Computed values

Task: estimate the r2SCAN result for Mg2Zn3S2O3 (space group P1).
Answer: hole effective mass m_h* harmonically averaged over directions 0.800 mₑ, modulus of rigidity (Hill average) 35.77 GPa, VRH-averaged elastic modulus E 96.27 GPa, formation energy referenced to the C2 phases of Mg2Zn3O5 and Mg2Zn3S5 62.17 meV atom⁻¹, VRH Poisson's ratio 0.346 and polycrystalline longitudinal elastic wave velocity v_l 6.153 km s⁻¹

Task: estimate the r2SCAN result for a (110)-oriented CrRu5Si4 surface (space group P4/mmm) (thickness t = 8.2 Å) (remark: not the ground state).
Answer: density of states within about 0.2 eV of the Fermi energy 0.497 states/eV per atom, spin polarisation of the electronic states near the Fermi level 31.22 % and maximum local spin moment 3.120 μB

Q: What does LDA give for neutral interstitial Ga (Ga_i) in Y2Pt3PdGa2 (space group P3m1) (32-atom host supercell, chemical potentials taken from the elemental phases) (remark: doubtful: it includes the strain energy of another functional's geometry)?
A: The formation energy E_f is -0.45 eV.

Task: estimate the r2SCAN result for IrPdSi2 (space group P2_1/m).
Answer: minimum interatomic distance 2.389 Å

Task: estimate the r2SCAN result for Ru substituting for Fe in FePt2Sn4 (space group P-1) (1 in 4).
Answer: density of states within about 0.4 eV of the Fermi energy 0.388 states/eV per atom, spin polarisation of the electronic states near the Fermi level -4.70 %, total magnetic moment per cell 2.523 μB and maximum local spin moment 2.927 μB

Task: estimate the LDA result for a sheet of HfSeHBr (space group R3m) (1 layer) (remark: doubtful).
Answer: electron affinity 4.30 eV

Q: What does r²SCAN+D3(BJ) give for Bi substituting for As in Ca2Rh2As (space group P-1) (1 in 6) (remark: doubtful: it includes the strain energy of another functional's geometry)?
A: The energy of substitution is 1.18 eV.

Task: estimate the PET-OMat-S (machine-learned potential) result for MgPb2SSe2 (space group P3m1).
Answer: lowest optical-branch frequency at the BZ center (negative for an imaginary mode) 43.86 1/cm